| Crystal | Space group | System | Theory | Remark | Result |
|---|---|---|---|---|---|
| CsKPdH₂ | I4mm, No. 107 | neutral K antisite on the Cs site, 25-atom host supercell, chemical potentials taken from the elemental phases | HSE | - | defect formation enthalpy ΔH_f -0.09 eV |
| MoPt₃Cu₂ | P4/mmm, No. 123 | - | optB88-vdW | - | calculated electronic band gap 0.00 eV |
| AuCoS₂ | R3̄m, No. 166 | - | PBEsol+DMFT | - | long-time d-shell moment in the paramagnet (maximum over sites) 0.055 μB; largest unscreened (instantaneous) d-shell local moment 1.257 μB |
| CaSb₂F₁₂ | P1̄, No. 2 | - | rVV10 | without LO-TO splitting | highest-frequency Γ mode without LO–TO splitting 647 cm^-1 |
| FrHClBr | Pm, No. 6 | neutral Br-site vacancy, 32-atom host supercell, chemical potentials taken from the elemental phases | r2SCAN+D3(BJ)-ATM | - | defect formation enthalpy ΔH_f 3.63 eV |
| Ti₃Te(111) surface | Pm3̄m, No. 221 | 9.4-Å-thick slab | mBEEF | - | near-Fermi-level density of states (DOS, window half-width ≈ 0.2 eV) 1.115 states/eV per atom |
| Ti₂TaFe(110) surface | P4/mmm, No. 123 | 8.4-Å-thick slab | r2SCAN+rVV10 | - | specific surface energy 2.62 J/m2 |
| Ca2ScAg3 | P4/mmm | - | GGA-PBEsol | - | near-Fermi-level density of states (DOS, window half-width ≈ 0.4 eV) 0.729 states/eV per atom |
| NbAu2Zn3 | P4/mmm | (101) surface, 11.1 Å film | WC | - | work function 4.59 eV |
| MnCo5 | P4/mmm | - | r²SCAN | doubtful | net spin moment 2.00 μ_B/atom |
| BiSO3F | P21/m | (010) surface, 14.2 Å film | HSEsol+SOC | - | electron affinity (EA) 4.00 eV |
| Li₂OsCl₆ | R3̄, No. 148 | Al substitutional on Os, substitution level 1/4 | rVV10 | - | ΔE_sub -4.53 eV |